Computed values

Crystal & Space group & System & Method & Result \\
\hline
Rh$_{4}$CuAl$_{5}$ & P4/mmm, tetragonal & +1.2% biaxial strain in the (001) plane & r2SCAN & strain normal to the (001) plane -1.035 % \\
Cs$_{2}$K$_{4}$I$_{5}$Br & Amm2, orthorhombic & +5.4% shear strain between [001] and [010] & HSE06 & mean distance to the nearest neighbour 3.510 Å; shortest distance from K to its first shell of neighbours 3.302 Å; longest distance from K to its first shell of neighbours 3.974 Å \\